First-principles data

Zn7S3Se4 in R3m, Bi substituting for Se (site 2 of 4), 1 in 12; optB88-vdW+U (remark: doubtful: the moment doesn't fit the electron count, so bands are partly filled on this k-mesh); net μ_spin per cell: 0.556 Bohr magnetons; largest on-site spin moment: 0.154 Bohr magnetons
ZrNa2Ge2O7 in P-1, #2, substitutional nitrogen on the oxygen site (N_{O}) (site 4 of 7), substitution level 1/14; DFT (PBEsol); net μ_spin per cell: 1 Bohr magnetons; largest on-site spin moment: 0.609 Bohr magnetons
Na3TeH in P6_3/mmc, #194, substitutional phosphorus on the tellurium site (P_{Te}), substitution level 1/6; DFT (r2SCAN); net μ_spin per cell: 1 Bohr magnetons; largest on-site spin moment: 0.317 Bohr magnetons
scheelite-type VLuO4 in I4_1/a, #88, substitutional gadolinium on the lutetium site (Gd_{Lu}), substitution level 1/4; HLE17; net μ_spin per cell: 7 Bohr magnetons; largest on-site spin moment: 6.664 Bohr magnetons
KMnF3 in I4/mcm, Cu substituting for Mn, 1 in 8; AM05; net μ_spin per cell: 4 Bohr magnetons; largest on-site spin moment: 4.476 Bohr magnetons
cristobalite-type GeO2 in P4_12_12, #92, substitutional cadmium on the germanium site (Cd_{Ge}), dopant: Cd, 12.5%; DFT (PBEsol); net μ_spin per cell: 2 Bohr magnetons; largest on-site spin moment: 0.378 Bohr magnetons
Ta2Zn3O8 in C2/c, #15, substitutional gold on the zinc site (Au_{Zn}) (site 2 of 2), substitution level 1/6; DFT (LDA); net μ_spin per cell: 0.995 Bohr magnetons; largest on-site spin moment: 0.432 Bohr magnetons
coesite (SiO2), substitutional bismuth on the silicon site (Bi_{Si}) (site 2 of 2), substitution level 1/8; DFT (r2SCAN); net μ_spin per cell: 1 Bohr magnetons; largest on-site spin moment: 0.236 Bohr magnetons
VTaO5 in Pnma, #62, substitutional aluminum on the vanadium site (Al_{V}), substitution level 1/4; DFT (PBEsol) (remark: doubtful: the cell isn't fully relaxed); net μ_spin per cell: 1.5 Bohr magnetons; largest on-site spin moment: 0.230 Bohr magnetons
AsOF in Cc, #9, substitutional nickel on the arsenic site (Ni_{As}), substitution level 1/12; r2SCAN+rVV10; net μ_spin per cell: 3 Bohr magnetons; largest on-site spin moment: 1.971 Bohr magnetons
CaSrSb in I4/mmm, #139, substitutional lead on the antimony site (Pb_{Sb}), substitution level 1/10; r2SCAN+rVV10; net μ_spin per cell: 1 Bohr magnetons; largest on-site spin moment: 0.031 Bohr magnetons
MgCdZn4S6 in P3m1, neutral Zn vacancy (site 2 of 4), 36-atom cell; DFT (PBEsol) (remark: doubtful: the moment doesn't fit the electron count, so bands are partly filled on this k-mesh); net μ_spin per cell: 0.867 Bohr magnetons; largest on-site spin moment: 0.111 Bohr magnetons
MnCaF5 in C2/c, #15, substitutional indium on the calcium site (In_{Ca}), substitution level 1/4; r2SCAN+rVV10 (remark: not the ground state); net μ_spin per cell: 17 Bohr magnetons; largest on-site spin moment: 3.716 Bohr magnetons
VSrSi2O7 in P2_1/m, #11, substitutional indium on the vanadium site (In_{V}), substitution level 1/4; LDA+U; net μ_spin per cell: 2 Bohr magnetons; largest on-site spin moment: 0.797 Bohr magnetons
TaFePt14 in P4/mmm, neutral C interstitial, 32-atom cell; hybrid DFT (HSE06); net μ_spin per cell: 14.87 Bohr magnetons; largest on-site spin moment: 3.821 Bohr magnetons
trigonal LaF3, substitutional selenium on the fluorine site (Se_{F}) (next to 8 F and 4 La), substitution level 1/18; DFT (r2SCAN); net μ_spin per cell: 1 Bohr magnetons; largest on-site spin moment: 0.612 Bohr magnetons
wurtzite BP in P63mc, Br substituting for P, 4.17% Br; hybrid DFT (HSE06); net μ_spin per cell: 0.000 Bohr magnetons; largest on-site spin moment: 0.000 Bohr magnetons
AuCs4Br3 in Cmmm, #65, substitutional selenium on the bromine site (Se_{Br}) (site 1 of 2), substitution level 1/12; LC-ωPBE; net μ_spin per cell: 1 Bohr magnetons
HfGe4SiN8 in R3m, #160, substitutional carbon on the nitrogen site (C_{N}) (next to 1 Si), substitution level 1/32; DFT (PBEsol); net μ_spin per cell: 1 Bohr magnetons; largest on-site spin moment: 0.388 Bohr magnetons
monoclinic Ga2S3, substitutional lead on the gallium site (Pb_{Ga}) (site 2 of 2), substitution level 1/12; r2SCAN+rVV10; net μ_spin per cell: 1 Bohr magnetons; largest on-site spin moment: 0.246 Bohr magnetons
CuCaF5 in C2/c, #15, substitutional scandium on the calcium site (Sc_{Ca}), substitution level 1/4; DFT (r2SCAN) (remark: not the ground state); net μ_spin per cell: 7 Bohr magnetons; largest on-site spin moment: 1.174 Bohr magnetons
Mo4S5Te3 in Pm, neutral Mo-on-Te antisite (site 1 of 3), 24-atom cell; r2SCAN+D3(BJ); net μ_spin per cell: 2 Bohr magnetons; largest on-site spin moment: 1.848 Bohr magnetons
CuMoZr2 in Fm-3m, #225, substitutional vanadium on the molybdenum site, substitution level 1/8; HISS (remark: doubtful); net μ_spin per cell: 3.026 Bohr magnetons
Nb3Rh in Pm-3n, Mn substituting for Nb, 1 in 24; HSE03 (remark: doubtful); net μ_spin per cell: 3.966 Bohr magnetons